Computed values

O vacancy defect near the interface of an amorphous Al2O3 film with a β-Ga2O3(-201) substrate, d = 1.4 Å from interface 1 into a-Al2O3, local coordination 3 × Al
functional: r²SCAN
remark: one site in one model; a metastable level in HSE06; the same calculation in HSE06 missed its lab check
ε(+1/0) above the β-Ga2O3 valence band maximum: 2.69 eV

O vacancy plus H close to the interface between amorphous SiO2 and β-phase Ga2O3(-201), interface 1, 1.0 Å deep in β-Ga2O3
functional: r²SCAN
remark: one site in one model; one charge is only metastable; the same calculation in HSE06 missed its lab check
ε(0/-1) above the β-Ga2O3 valence band maximum: 3.47 eV